First-principles data

formula, symmetry, system, method, remark, average nearest-neighbor distance [Å], film thickness measured between the outermost atomic centers [Å], separation of the closest pair of atoms [Å]
Co5Mn, No. 123, "(101) surface plane, 7.1 Å thick film", DFT (PBEsol), doubtful, 2.368, 6.165, 2.319